Simulation summary

crystal	symmetry	theory	dip position in the reflection spectrum [nm]	R_min at the reflectivity dip [%]
SrPdAl3	Cmcm, no. 63	DFT (r2SCAN)	400	45
Zr4Zn2N	Fd-3m, no. 227	DFT (r2SCAN)	520	51
Hf4Mn	I4/m, no. 87	DFT (r2SCAN)	580	50
Mg6PdAg5	P2/m, no. 10	DFT (r2SCAN)	570	64
YCuGa	P63/mmc	DFT (r2SCAN)	440	26
LaNiRhSnSb	P4/nmm, no. 129	DFT (r2SCAN)	430	40
Mg2GaAs	R-3m, no. 166	DFT (r2SCAN)	610	34
NbIr7	Fm-3m, no. 225	DFT (r2SCAN)	420	65
V3Mo8	C2/m, no. 12	DFT (r2SCAN)	400	54
Ni2PdAl3	P4/mmm	DFT (r2SCAN)	580	28
BaMg2Ag	Cmcm, no. 63	DFT (r2SCAN)	630	55
HoPo	Fm-3m, no. 225	r2SCAN+rVV10	510	14
Cu5SnP	P4/mmm, no. 123	DFT (r2SCAN)	630	42
CaMgIrSn	Cmc21, no. 36	DFT (r2SCAN)	420	40
WMoRu6	P-6m2, no. 187	DFT (r2SCAN)	700	61
IrPdZnIn	F-43m	DFT (r2SCAN)	650	55